{"formula": "gaseous CHF2CHF", "case": "name: 1,2,2-trifluoroethyl radical", "xc": "ωB97M-V//ωB97X-D3(BJ)", "C 2p share of the orbital emptied by vertical ionization [%]": 72, "F 2p share of the orbital emptied by vertical ionization [%]": 21, "share of the orbital emptied by vertical ionization that lies outside the free atoms' occupied shells [%]": 4, "root-mean-square radius of the orbital emptied by vertical ionization [Å]": 1.3}